{"compound": "gas-phase ligand exchange Cu(P(CH3)3)(acac) + SiH2Cl2 → Cu(P(CH3)3)Cl + SiH2ClOC(CH3)(CHC(CH3)(O))", "system": "acac: acetylacetonate", "method": "PW6B95-D3(BJ)//ωB97X-D3(BJ)", "remark": "not checked against measurements", "reaction enthalpy at 298 K [kJ/mol]": -35.9}
{"compound": "protonolysis reaction SiHI2OH(g) + H2O(g) → SiI2(OH)2(g) + H2(g)", "method": "PW6B95-D3(BJ)//ωB97X-D3(BJ)", "reaction enthalpy at 298 K [kJ/mol]": -95.5}